Calculated properties

CaSn4Se5 (Immm), holes / r²SCAN + SOC (remark: The undoped crystal's own electrons and holes change the coefficient by 10 μV/K or more up to 10¹⁸ per cm³ at 300 K, up to 10¹⁹ at 600 K and up to 10¹⁹ at 900 K, and the second set's often at heavier doping and lower temperature too. Those values hang on the gap, and on giving electrons and holes the same relaxation time. r2SCAN usually makes a gap too narrow. HSE06 gives these bands a gap of 0.23 eV) / thermoelectric power (TEP) at 300 K with doping of 1e+18 per cubic centimetre 230 μV/K / thermoelectric power (TEP) at 300 K with doping of 1e+19 per cubic centimetre 110 μV/K / thermoelectric power (TEP) at 300 K with doping of 1e+20 per cubic centimetre 63 μV/K
Sr2AuAs (Fm-3m), electrons / r²SCAN + SOC (remark: The undoped crystal's own electrons and holes change the coefficient by 10 μV/K or more up to 10¹⁸ per cm³ at 600 K and up to 10¹⁹ at 900 K, and the second set's often at heavier doping and lower temperature too. Those values hang on the gap, and on giving electrons and holes the same relaxation time. r2SCAN usually makes a gap too narrow. HSE06 gives these bands a gap of 0.72 eV) / thermoelectric power (TEP) at 300 K with doping of 1e+18 per cubic centimetre -510 μV/K / thermoelectric power (TEP) at 300 K with doping of 1e+19 per cubic centimetre -315 μV/K / thermoelectric power (TEP) at 300 K with doping of 1e+20 per cubic centimetre -142 μV/K / thermoelectric power (TEP) at 300 K with doping of 1e+21 per cubic centimetre -50 μV/K
Y3ONS2 (C2/m), negative charge carriers (e⁻) / HSE06 + SOC / thermoelectric power (TEP) at 300 K with doping of 1e+18 per cubic centimetre -559 μV/K / thermoelectric power (TEP) at 300 K with doping of 1e+19 per cubic centimetre -362 μV/K / thermoelectric power (TEP) at 300 K with doping of 1e+20 per cubic centimetre -177 μV/K / thermoelectric power (TEP) at 300 K with doping of 1e+21 per cubic centimetre -30 μV/K
Cu2ZnSnSe3S (P1), electrons / HSE06 + SOC / thermoelectric power (TEP) at 300 K with doping of 1e+18 per cubic centimetre -225 μV/K / thermoelectric power (TEP) at 300 K with doping of 1e+19 per cubic centimetre -80 μV/K / thermoelectric power (TEP) at 300 K with doping of 1e+20 per cubic centimetre -45 μV/K
MoTe4Br (P-1), electrons / HSE06 + SOC / thermoelectric power (TEP) at 300 K with doping of 1e+18 per cubic centimetre -527 μV/K / thermoelectric power (TEP) at 300 K with doping of 1e+19 per cubic centimetre -332 μV/K / thermoelectric power (TEP) at 300 K with doping of 1e+20 per cubic centimetre -160 μV/K / thermoelectric power (TEP) at 300 K with doping of 1e+21 per cubic centimetre -48 μV/K
Ag2Ga2Te3S (C2), holes / r²SCAN + SOC (remark: The undoped crystal's own electrons and holes change the coefficient by 10 μV/K or more up to 10¹⁸ per cm³ at 900 K, and the second set's often at heavier doping and lower temperature too. Those values hang on the gap, and on giving electrons and holes the same relaxation time. r2SCAN usually makes a gap too narrow. HSE06 gives these bands a gap of 1.32 eV) / thermoelectric power (TEP) at 300 K with doping of 1e+18 per cubic centimetre 394 μV/K / thermoelectric power (TEP) at 300 K with doping of 1e+19 per cubic centimetre 215 μV/K / thermoelectric power (TEP) at 300 K with doping of 1e+20 per cubic centimetre 104 μV/K / thermoelectric power (TEP) at 300 K with doping of 1e+21 per cubic centimetre 51 μV/K
Tl2GeS3 (P-1), holes / HSE06 + SOC / thermoelectric power (TEP) at 300 K with doping of 1e+18 per cubic centimetre 548 μV/K / thermoelectric power (TEP) at 300 K with doping of 1e+19 per cubic centimetre 353 μV/K / thermoelectric power (TEP) at 300 K with doping of 1e+20 per cubic centimetre 175 μV/K / thermoelectric power (TEP) at 300 K with doping of 1e+21 per cubic centimetre 52 μV/K
CaNb2O4 (Pbcm), electrons / HSE06 + SOC / thermoelectric power (TEP) at 300 K with doping of 1e+18 per cubic centimetre -609 μV/K / thermoelectric power (TEP) at 300 K with doping of 1e+19 per cubic centimetre -412 μV/K / thermoelectric power (TEP) at 300 K with doping of 1e+20 per cubic centimetre -228 μV/K / thermoelectric power (TEP) at 300 K with doping of 1e+21 per cubic centimetre -80 μV/K
Ba6ZrO8 (Fm-3m), holes / r²SCAN + SOC / thermoelectric power (TEP) at 300 K with doping of 1e+18 per cubic centimetre 642 μV/K / thermoelectric power (TEP) at 300 K with doping of 1e+19 per cubic centimetre 447 μV/K / thermoelectric power (TEP) at 300 K with doping of 1e+20 per cubic centimetre 275 μV/K / thermoelectric power (TEP) at 300 K with doping of 1e+21 per cubic centimetre 138 μV/K
ZnSiO3 (Ibam), electrons / HSE06 + SOC / thermoelectric power (TEP) at 300 K with doping of 1e+18 per cubic centimetre -389 μV/K / thermoelectric power (TEP) at 300 K with doping of 1e+19 per cubic centimetre -200 μV/K / thermoelectric power (TEP) at 300 K with doping of 1e+20 per cubic centimetre -62 μV/K
AgTaS3 (Cmcm), holes / r²SCAN + SOC (remark: The undoped crystal's own electrons and holes change the coefficient by 10 μV/K or more up to 10¹⁹ per cm³ at 300 K, up to 10²⁰ at 600 K and up to 10²⁰ at 900 K, and the second set's often at heavier doping and lower temperature too. Those values hang on the gap, and on giving electrons and holes the same relaxation time. r2SCAN usually makes a gap too narrow. HSE06 gives these bands a gap of 0.41 eV) / thermoelectric power (TEP) at 300 K with doping of 1e+18 per cubic centimetre 44 μV/K / thermoelectric power (TEP) at 300 K with doping of 1e+19 per cubic centimetre 128 μV/K / thermoelectric power (TEP) at 300 K with doping of 1e+20 per cubic centimetre 79 μV/K / thermoelectric power (TEP) at 300 K with doping of 1e+21 per cubic centimetre 25 μV/K
ordered Mg0.5Cd0.5Te (R3m), negative charge carriers (e⁻) / HSE06 + SOC / thermoelectric power (TEP) at 300 K with doping of 1e+18 per cubic centimetre -246 μV/K / thermoelectric power (TEP) at 300 K with doping of 1e+19 per cubic centimetre -89 μV/K / thermoelectric power (TEP) at 300 K with doping of 1e+20 per cubic centimetre -24 μV/K
Rb3As (P63/mmc), electrons / HSE06 + SOC / thermoelectric power (TEP) at 300 K with doping of 1e+18 per cubic centimetre -254 μV/K / thermoelectric power (TEP) at 300 K with doping of 1e+19 per cubic centimetre -96 μV/K / thermoelectric power (TEP) at 300 K with doping of 1e+20 per cubic centimetre -29 μV/K
Ca2Pd3Ge (R-3m), holes / r²SCAN + SOC (remark: The undoped crystal's own electrons and holes change the coefficient by 10 μV/K or more up to 10²¹ per cm³ at 300 K, up to 10²¹ at 600 K and up to 10²¹ at 900 K, and the second set's often at heavier doping and lower temperature too. Those values, of which some even have their sign reversed, hang on the overlap, and on giving electrons and holes the same relaxation time) / thermoelectric power (TEP) at 300 K with doping of 1e+18 per cubic centimetre -8 μV/K / thermoelectric power (TEP) at 300 K with doping of 1e+19 per cubic centimetre -8 μV/K / thermoelectric power (TEP) at 300 K with doping of 1e+20 per cubic centimetre -8 μV/K / thermoelectric power (TEP) at 300 K with doping of 1e+21 per cubic centimetre -5 μV/K
ordered Mg0.5Cd0.5Se (P-4m2), holes / HSE06 + SOC / thermoelectric power (TEP) at 300 K with doping of 1e+18 per cubic centimetre 524 μV/K / thermoelectric power (TEP) at 300 K with doping of 1e+19 per cubic centimetre 333 μV/K / thermoelectric power (TEP) at 300 K with doping of 1e+20 per cubic centimetre 168 μV/K / thermoelectric power (TEP) at 300 K with doping of 1e+21 per cubic centimetre 58 μV/K
Ca3GaN3 (P6_3/m), negative charge carriers (e⁻) / HSE06 + SOC / thermoelectric power (TEP) at 300 K with doping of 1e+18 per cubic centimetre -326 μV/K / thermoelectric power (TEP) at 300 K with doping of 1e+19 per cubic centimetre -146 μV/K / thermoelectric power (TEP) at 300 K with doping of 1e+20 per cubic centimetre -40 μV/K
CaMg2CrN4 (Pmn2_1), holes / r²SCAN + SOC / thermoelectric power (TEP) at 300 K with doping of 1e+18 per cubic centimetre 711 μV/K / thermoelectric power (TEP) at 300 K with doping of 1e+19 per cubic centimetre 512 μV/K / thermoelectric power (TEP) at 300 K with doping of 1e+20 per cubic centimetre 316 μV/K / thermoelectric power (TEP) at 300 K with doping of 1e+21 per cubic centimetre 138 μV/K
full-Heusler Fe2NbAl, holes / r²SCAN + SOC (remark: The undoped crystal's own electrons and holes change the coefficient by 10 μV/K or more up to 10¹⁸ per cm³ at 600 K and up to 10²⁰ at 900 K, and the second set's often at heavier doping and lower temperature too. Those values hang on the gap, and on giving electrons and holes the same relaxation time) / thermoelectric power (TEP) at 300 K with doping of 1e+18 per cubic centimetre 492 μV/K / thermoelectric power (TEP) at 300 K with doping of 1e+19 per cubic centimetre 302 μV/K / thermoelectric power (TEP) at 300 K with doping of 1e+20 per cubic centimetre 158 μV/K / thermoelectric power (TEP) at 300 K with doping of 1e+21 per cubic centimetre 73 μV/K
LaMgGa (P-62m), holes / r²SCAN + SOC (remark: The undoped crystal's own electrons and holes change the coefficient by 10 μV/K or more up to 10²⁰ per cm³ at 300 K, up to 10²¹ at 600 K and up to 10²¹ at 900 K, and the second set's often at heavier doping and lower temperature too. Those values, of which some even have their sign reversed, hang on the overlap, and on giving electrons and holes the same relaxation time. r2SCAN can close a real gap. HSE06 gives these bands no gap) / thermoelectric power (TEP) at 300 K with doping of 1e+18 per cubic centimetre -25 μV/K / thermoelectric power (TEP) at 300 K with doping of 1e+19 per cubic centimetre -24 μV/K / thermoelectric power (TEP) at 300 K with doping of 1e+20 per cubic centimetre -12 μV/K / thermoelectric power (TEP) at 300 K with doping of 1e+21 per cubic centimetre 44 μV/K
Mg2NiH4 (C2/c), electrons / HSE06 + SOC / thermoelectric power (TEP) at 300 K with doping of 1e+18 per cubic centimetre -557 μV/K / thermoelectric power (TEP) at 300 K with doping of 1e+19 per cubic centimetre -360 μV/K / thermoelectric power (TEP) at 300 K with doping of 1e+20 per cubic centimetre -175 μV/K / thermoelectric power (TEP) at 300 K with doping of 1e+21 per cubic centimetre -47 μV/K
ordered Cd0.75Zn0.25Te (P-43m), negative charge carriers (e⁻) / r²SCAN + SOC / thermoelectric power (TEP) at 300 K with doping of 1e+18 per cubic centimetre -201 μV/K / thermoelectric power (TEP) at 300 K with doping of 1e+19 per cubic centimetre -66 μV/K
LiLaO2 (P2_1/c), holes / HSE06 + SOC / thermoelectric power (TEP) at 300 K with doping of 1e+18 per cubic centimetre 636 μV/K / thermoelectric power (TEP) at 300 K with doping of 1e+19 per cubic centimetre 438 μV/K / thermoelectric power (TEP) at 300 K with doping of 1e+20 per cubic centimetre 246 μV/K / thermoelectric power (TEP) at 300 K with doping of 1e+21 per cubic centimetre 91 μV/K
BaLaGaO4 (P2_12_12_1), negative charge carriers (e⁻) / r²SCAN + SOC / thermoelectric power (TEP) at 300 K with doping of 1e+18 per cubic centimetre -532 μV/K / thermoelectric power (TEP) at 300 K with doping of 1e+19 per cubic centimetre -342 μV/K / thermoelectric power (TEP) at 300 K with doping of 1e+20 per cubic centimetre -185 μV/K / thermoelectric power (TEP) at 300 K with doping of 1e+21 per cubic centimetre -54 μV/K
PbS2 (lead disulfide) (Pa-3), holes / r²SCAN + SOC (remark: The undoped crystal's own electrons and holes change the coefficient by 10 μV/K or more up to 10¹⁹ per cm³ at 900 K, and the second set's often at heavier doping and lower temperature too. Those values hang on the gap, and on giving electrons and holes the same relaxation time. r2SCAN usually makes a gap too narrow. HSE06 gives these bands a gap of 1.00 eV) / thermoelectric power (TEP) at 300 K with doping of 1e+18 per cubic centimetre 405 μV/K / thermoelectric power (TEP) at 300 K with doping of 1e+19 per cubic centimetre 220 μV/K / thermoelectric power (TEP) at 300 K with doping of 1e+20 per cubic centimetre 83 μV/K / thermoelectric power (TEP) at 300 K with doping of 1e+21 per cubic centimetre 23 μV/K
Ba3HfSn2O9 (P-3m1), holes / HSE06 + SOC / thermoelectric power (TEP) at 300 K with doping of 1e+18 per cubic centimetre 733 μV/K / thermoelectric power (TEP) at 300 K with doping of 1e+19 per cubic centimetre 535 μV/K / thermoelectric power (TEP) at 300 K with doping of 1e+20 per cubic centimetre 338 μV/K / thermoelectric power (TEP) at 300 K with doping of 1e+21 per cubic centimetre 149 μV/K
LiSrB3S6 (Cc), holes / HSE06 + SOC / thermoelectric power (TEP) at 300 K with doping of 1e+18 per cubic centimetre 655 μV/K / thermoelectric power (TEP) at 300 K with doping of 1e+19 per cubic centimetre 457 μV/K / thermoelectric power (TEP) at 300 K with doping of 1e+20 per cubic centimetre 263 μV/K / thermoelectric power (TEP) at 300 K with doping of 1e+21 per cubic centimetre 82 μV/K
Bi6WO12 (R-3), electrons / HSE06 + SOC / thermoelectric power (TEP) at 300 K with doping of 1e+18 per cubic centimetre -477 μV/K / thermoelectric power (TEP) at 300 K with doping of 1e+19 per cubic centimetre -283 μV/K / thermoelectric power (TEP) at 300 K with doping of 1e+20 per cubic centimetre -121 μV/K / thermoelectric power (TEP) at 300 K with doping of 1e+21 per cubic centimetre -65 μV/K
MgCdSn2As4 (I-4), holes / HSE06 + SOC / thermoelectric power (TEP) at 300 K with doping of 1e+18 per cubic centimetre 435 μV/K / thermoelectric power (TEP) at 300 K with doping of 1e+19 per cubic centimetre 253 μV/K / thermoelectric power (TEP) at 300 K with doping of 1e+20 per cubic centimetre 112 μV/K / thermoelectric power (TEP) at 300 K with doping of 1e+21 per cubic centimetre 42 μV/K
Cs2PdH4 (P4_2/mnm), negative charge carriers (e⁻) / HSE06 + SOC / thermoelectric power (TEP) at 300 K with doping of 1e+18 per cubic centimetre -558 μV/K / thermoelectric power (TEP) at 300 K with doping of 1e+19 per cubic centimetre -362 μV/K / thermoelectric power (TEP) at 300 K with doping of 1e+20 per cubic centimetre -181 μV/K / thermoelectric power (TEP) at 300 K with doping of 1e+21 per cubic centimetre -69 μV/K
C10H8AgClN2 (C2/c), electrons / r²SCAN + SOC (remark: The undoped crystal's own electrons and holes change the coefficient by 10 μV/K or more up to 10¹⁸ per cm³ at 900 K, and the second set's often at heavier doping and lower temperature too. Those values hang on the gap, and on giving electrons and holes the same relaxation time. r2SCAN usually makes a gap too narrow. HSE06 gives these bands a gap of 2.67 eV; The electrons are so heavy that they may hop rather than move in bands, which the calculation assumes) / thermoelectric power (TEP) at 300 K with doping of 1e+18 per cubic centimetre -744 μV/K / thermoelectric power (TEP) at 300 K with doping of 1e+19 per cubic centimetre -546 μV/K / thermoelectric power (TEP) at 300 K with doping of 1e+20 per cubic centimetre -348 μV/K / thermoelectric power (TEP) at 300 K with doping of 1e+21 per cubic centimetre -155 μV/K
Zn2InSbO6 (R3), negative charge carriers (e⁻) / r²SCAN + SOC / thermoelectric power (TEP) at 300 K with doping of 1e+18 per cubic centimetre -306 μV/K / thermoelectric power (TEP) at 300 K with doping of 1e+19 per cubic centimetre -130 μV/K / thermoelectric power (TEP) at 300 K with doping of 1e+20 per cubic centimetre -34 μV/K
NaGaGe2O6 pyroxene, holes / HSE06 + SOC / thermoelectric power (TEP) at 300 K with doping of 1e+18 per cubic centimetre 677 μV/K / thermoelectric power (TEP) at 300 K with doping of 1e+19 per cubic centimetre 479 μV/K / thermoelectric power (TEP) at 300 K with doping of 1e+20 per cubic centimetre 286 μV/K / thermoelectric power (TEP) at 300 K with doping of 1e+21 per cubic centimetre 136 μV/K